indium gallium oxide (amorphous, 1 In per 2 Ga), Ga atom (bonded to 5 O; 3.39 Å from the defect) at interstitial H (charge -1; as a hydroxyl; nearest metals In at 2.6 Å, In at 2.8 Å, Ga at 2.9 Å, Ga at 3.0 Å and Ga at 3.4 Å) by LAK on r2SCAN geometries (remark: such values missed their lab check; a learned potential made the glass; metals trap two of the electrons, and in HSE06 such forms are almost never as stable as charge +1; the sign means little, as η is near 1) -> gallium-71 quadrupolar coupling C_Q 13.0 MHz
Al(N(CH3)2)2(iPr-amd) adsorbed on Al-terminated θ-CuAl2(001), iPr-amd: N,N'-diisopropylacetamidinate by detailed balance with unit sticking on r2SCAN+rVV10//rev-vdW-DF2 (remark: the same calculation in rev-vdW-DF2 missed its lab check on binding energies) -> base-10 logarithm of the desorption rate constant in s⁻¹ at 200 °C -2.4, base-10 logarithm of the desorption rate constant in s⁻¹ at 300 °C 1.9, base-10 logarithm of the desorption rate constant in s⁻¹ at 400 °C 4.9